Simulation summary

We ran r2SCAN0 on RbNbO3 (space group R3m) and found that its computed band gap is 5.13 eV.

We ran r2SCAN+rVV10 on AlB2-type manganese diboride (space group #191) (+1.12% shear strain between [0001] and [11-20]) and found that its computed band gap is 0.00 eV. Experimentally, unstrained MnB2 (P6/mmm) has a band gap of 0 eV (a metal, no gap).

We ran HSE12s+SOC on In2Y2S (space group #166) (+1% biaxial strain in the (0001) plane) and found that its computed band gap is 0.00 eV.

When Al2InP3 (space group #71) (on the lattice of GaAl2P3) is calculated with HSE06, the computed band gap is 0.00 eV.